Simulation summary

Crystal & Symmetry & Method & Remark & Holes' least distance to the next band, among the states near their edge [eV] & Holes' distance to the next band at their edge [eV] \\
\hline
BiF$_{3}$ & R$\bar{3}$c & r²SCAN & or more & 3.00 & 3.00 \\